r2SCAN+rVV10 predicts that KGaF3 in R-3m has a net magnetization of 0.00 μB/atom.
r2SCAN meta-GGA gives Sr2NiRhO6 in I4/m a net magnetization of 0.00 μB/atom.
r2SCAN+D4 gives (SCl2)(POCl3) in P21/m a net magnetization of 0.00 μB/atom.
r2SCAN meta-GGA predicts that LuPtGe in P-6m2 has a net magnetization of 0.00 μB/atom.
r2SCAN+rVV10 gives Cs2PbCdF6 in Fm-3m a net magnetization of 0.00 μB/atom.
r2SCAN meta-GGA predicts that Ba2CaMgSn2 in P-4m2 has a net magnetization of 0.00 μB/atom.
DFT (PBE) predicts that elpasolite K2NaRhF6 in Fm-3m has a net magnetization of 0.00 μB/atom.
r2SCAN+rVV10 gives LiCaVO4 in Cc a net magnetization of 0.00 μB/atom.
r2SCAN+rVV10 predicts that Na2W4O13 in Cm has a net magnetization of 0.00 μB/atom.
r2SCAN+U predicts that Ca2Mn3O8 in C2/m (remark: the magnetic order is undecided) has a net magnetization of 0.69 μB/atom.
vdW-DF3-opt2 predicts that BiInSe3 in R3m has a net magnetization of 0.00 μB/atom.
r2SCAN meta-GGA predicts that Ba3Fe2RuO9 in R3m has a net magnetization of 0.00 μB/atom.